Calculated properties

When ordered In0.5Al0.5Sb (R3m) is calculated with r2SCAN meta-GGA, the volume is 32 Å³/atom. We ran r²SCAN+rVV10 on Al1 B1 N2 (Cm) and found that its volume is 9 Å³/atom. When ordered ReS1.5Se0.5 (Pm) is calculated with vdW-DF3-opt1, the volume is 18 Å³/atom. When Pd1 Pt1 Si2 Zr2 (Pmn21) is calculated with PET-OMAD-S (machine-learned potential), the volume is 16 Å³/atom.